Computed values

[RPBE-D3//r²SCAN+rVV10] Ta(NtBu)(NEt2)3 adsorbed on bare β-Ga2O3(010), coverage 0.49 per nm², intact (remark: not checked against measurements; the surface is metastable, as it has a lower form): adsorption energy (negative if bound) = -3.01 eV
[binary-encounter-Bethe (BEB) theory on G0W0 levels//ωB97X-D3(BJ)] gaseous SnCl2(PMe3), name: dichloro(trimethylphosphine)tin (remark: not checked against measurements): electron-impact ionization rate coefficient (Maxwellian electrons, kT = 2 eV) = 1e-15 m³/s, electron-impact ionization rate coefficient (Maxwellian electrons, kT = 3 eV) = 7.2e-15 m³/s, electron-impact ionization rate coefficient (Maxwellian electrons, kT = 5 eV) = 4.2e-14 m³/s, electron-impact ionization rate coefficient (Maxwellian electrons, kT = 10 eV) = 2e-13 m³/s